Simulation summary

r2SCAN meta-GGA gives intermetallic MgZrTi [P4/nmm] a real relative permittivity (n² − k²) at 633 nm of -7.6 and an imaginary relative permittivity (2nk) at 633 nm of 26.

r2SCAN meta-GGA gives intermetallic Ta₂VW₃ [P4/mmm] a real relative permittivity (n² − k²) at 633 nm of -1.7 and an imaginary relative permittivity (2nk) at 633 nm of 19.

r2SCAN meta-GGA gives intermetallic Y₂Au₃Sn [Pmm2] a real relative permittivity (n² − k²) at 633 nm of -0.32 and an imaginary relative permittivity (2nk) at 633 nm of 19.

r2SCAN meta-GGA gives copper aluminum silicide (Cu₅AlSi₂) [Pbam] a real relative permittivity (n² − k²) at 633 nm of -16 and an imaginary relative permittivity (2nk) at 633 nm of 15.

r2SCAN meta-GGA gives intermetallic Y₂Pd₅Ag [Pbam] a real relative permittivity (n² − k²) at 633 nm of 14 and an imaginary relative permittivity (2nk) at 633 nm of 25.

r2SCAN meta-GGA predicts that intermetallic Hf₃TaGa₂ [Fmm2] has a real relative permittivity (n² − k²) at 633 nm of 3.2 and an imaginary relative permittivity (2nk) at 633 nm of 16.

r2SCAN meta-GGA gives intermetallic HfTaCo [Ima2] a real relative permittivity (n² − k²) at 633 nm of -3.1 and an imaginary relative permittivity (2nk) at 633 nm of 27.

r2SCAN meta-GGA gives Ti₂CBi [P6₃/mmc] a real relative permittivity (n² − k²) at 633 nm of -2.8 and an imaginary relative permittivity (2nk) at 633 nm of 19.

r2SCAN meta-GGA gives Y2CoZnC [P4/mmm] a real relative permittivity (n² − k²) at 633 nm of 2.7 and an imaginary relative permittivity (2nk) at 633 nm of 16.

r2SCAN meta-GGA gives HfZrRh₂Cu₂In₂ [P4̄m2] a real relative permittivity (n² − k²) at 633 nm of 5.2 and an imaginary relative permittivity (2nk) at 633 nm of 9.7.

r2SCAN meta-GGA predicts that Y2MgPd3Ge4 [P-4m2] has a real relative permittivity (n² − k²) at 633 nm of -1.5 and an imaginary relative permittivity (2nk) at 633 nm of 15.

r2SCAN meta-GGA predicts that intermetallic Sc₃RuPt₂ [P4/mmm] has a real relative permittivity (n² − k²) at 633 nm of -7.0 and an imaginary relative permittivity (2nk) at 633 nm of 12.